Within ensemble Monte Carlo (on r2SCAN's valleys corrected by HSE06), ZnHg2S3 (Imm2) (bands: hse06, direction: fastest, kelvin: 300, field: 100, length: 50) is found to have a maximum electron drift velocity of 2.12 10⁷ cm/s, a field strength at which the electron drift velocity rises to 90% of its maximum of 24 kV/cm, a transient electron drift velocity averaged over the initial 50 nm at 100 kV/cm of 3.60 10⁷ cm/s and an electron mobility parallel to the electric field (Monte Carlo) of 960 cm2/V·s.

MgZnO2 (P3m1) was studied in ensemble Monte Carlo (on r2SCAN's valleys corrected by HSE06), where its maximum electron drift velocity equals 2.50 10⁷ cm/s, its field strength at which the electron drift velocity rises to 90% of its maximum equals 350 kV/cm, its electron mobility parallel to the electric field (Monte Carlo) equals 370 cm2/V·s, its electron ⟨E⟩ at 300 kV/cm equals 0.154 eV, its transient electron drift velocity averaged over the initial 50 nm at 300 kV/cm equals 1.95 10⁷ cm/s and its electron v_d (300 kV/cm) equals 2.06 10⁷ cm/s.

Within ensemble Monte Carlo (on r2SCAN's valleys corrected by HSE06), Cd5P2I4 (C222) (bands: hse06, direction: fastest, kelvin: 300, field: 100, length: 50) is found to have a maximum electron drift velocity of 1.03 10⁷ cm/s, a field strength at which the electron drift velocity rises to 90% of its maximum of 30 kV/cm, an electric field at peak electron drift velocity of 40 kV/cm, an electron drift velocity reduction from E_peak to 2E_peak of 28 %, an electron v_d (100 kV/cm) of 0.65 10⁷ cm/s and an electron ⟨E⟩ at 100 kV/cm of 0.571 eV.

GaInSe3 (Cmc2_1) (bands: hse06, direction: fastest, kelvin: 300, field: 100, length: 50) was studied in ensemble Monte Carlo (on r2SCAN's valleys corrected by HSE06), where its maximum electron drift velocity equals 1.14 10⁷ cm/s, its field strength at which the electron drift velocity rises to 90% of its maximum equals 26 kV/cm, its electric field at peak electron drift velocity equals 37 kV/cm, its electron drift velocity reduction from E_peak to 2E_peak equals 25 %, its electron v_d (100 kV/cm) equals 0.72 10⁷ cm/s and its electron ⟨E⟩ at 100 kV/cm equals 0.447 eV.

Within ensemble Monte Carlo (on r2SCAN's valleys corrected by HSE06), InLiSeS (F-43m) (bands: hse06, direction: fastest, kelvin: 300, field: 100, length: 50) is found to have a maximum electron drift velocity of 1.09 10⁷ cm/s, a field strength at which the electron drift velocity rises to 90% of its maximum of 190 kV/cm, an electric field at peak electron drift velocity of 270 kV/cm, an electron v_d (100 kV/cm) of 0.64 10⁷ cm/s, an electron ⟨E⟩ at 100 kV/cm of 0.056 eV and a transient electron drift velocity averaged over the initial 50 nm at 100 kV/cm of 0.62 10⁷ cm/s.

AlInCd2Sb2Te2 (C2) (bands: hse06, direction: fastest, kelvin: 300, field: 100, length: 50) was studied in ensemble Monte Carlo (on r2SCAN's valleys corrected by HSE06), where its maximum electron drift velocity equals 1.45 10⁷ cm/s, its field strength at which the electron drift velocity rises to 90% of its maximum equals 5.4 kV/cm, its electric field at peak electron drift velocity equals 7.6 kV/cm, its electron drift velocity reduction from E_peak to 2E_peak equals 21 %, its electron v_d (100 kV/cm) equals 0.50 10⁷ cm/s and its electron ⟨E⟩ at 100 kV/cm equals 0.769 eV.

Within ensemble Monte Carlo (on r2SCAN's valleys corrected by HSE06), Sn2Zn3P4Te (I-4m2) (bands: hse06, direction: fastest, kelvin: 300, field: 100, length: 50) is found to have a maximum electron drift velocity of 1.13 10⁷ cm/s, a field strength at which the electron drift velocity rises to 90% of its maximum of 15 kV/cm, an electron drift velocity reduction from E_peak to 2E_peak of 8 %, an electron v_d (100 kV/cm) of 0.92 10⁷ cm/s, an electron ⟨E⟩ at 100 kV/cm of 0.427 eV and a transient electron drift velocity averaged over the initial 50 nm at 100 kV/cm of 1.90 10⁷ cm/s.

Within ensemble Monte Carlo (on r2SCAN's valleys corrected by HSE06), Cd2YKTe4 (P-3m1) (bands: hse06, direction: fastest, kelvin: 300, field: 100, length: 50) is found to have a maximum electron drift velocity of 0.60 10⁷ cm/s, a field strength at which the electron drift velocity rises to 90% of its maximum of 88 kV/cm, an electron v_d (100 kV/cm) of 0.58 10⁷ cm/s, an electron ⟨E⟩ at 100 kV/cm of 0.148 eV, a transient electron drift velocity averaged over the initial 50 nm at 100 kV/cm of 0.59 10⁷ cm/s and an electron mobility parallel to the electric field (Monte Carlo) of 72 cm2/V·s.

ZnMgS2 (Pna2_1) (bands: hse06, direction: fastest, kelvin: 300, field: 100, length: 50) was studied in ensemble Monte Carlo (on r2SCAN's valleys corrected by HSE06), where its maximum electron drift velocity equals 1.81 10⁷ cm/s, its field strength at which the electron drift velocity rises to 90% of its maximum equals 89 kV/cm, its electric field at peak electron drift velocity equals 120 kV/cm, its electron drift velocity reduction from E_peak to 2E_peak equals 40 %, its electron v_d (100 kV/cm) equals 1.74 10⁷ cm/s and its electron ⟨E⟩ at 100 kV/cm equals 0.191 eV.

HgCd3In2As2S4 (Pm) was studied in ensemble Monte Carlo (on r2SCAN's valleys corrected by HSE06), where its maximum electron drift velocity equals 2.35 10⁷ cm/s, its field strength at which the electron drift velocity rises to 90% of its maximum equals 12 kV/cm, its electron mobility parallel to the electric field (Monte Carlo) equals 2400 cm2/V·s and its transient electron drift velocity averaged over the initial 50 nm at 100 kV/cm equals 4.74 10⁷ cm/s.

Ca4GeSe5 (I4) (bands: hse06, direction: fastest, kelvin: 300, field: 100, length: 50) was studied in ensemble Monte Carlo (on r2SCAN's valleys corrected by HSE06) (remark: still rising where the simulation ends), where its maximum electron drift velocity equals 0.46 10⁷ cm/s.

Be4MgTeSe4 (I-4) (bands: hse06, direction: fastest, kelvin: 300, field: 100, length: 50) was studied in ensemble Monte Carlo (on r2SCAN's valleys corrected by HSE06), where its maximum electron drift velocity equals 1.58 10⁷ cm/s, its field strength at which the electron drift velocity rises to 90% of its maximum equals 120 kV/cm, its electron drift velocity reduction from E_peak to 2E_peak equals 14 %, its electron v_d (100 kV/cm) equals 1.36 10⁷ cm/s, its electron ⟨E⟩ at 100 kV/cm equals 0.091 eV and its transient electron drift velocity averaged over the initial 50 nm at 100 kV/cm equals 1.28 10⁷ cm/s.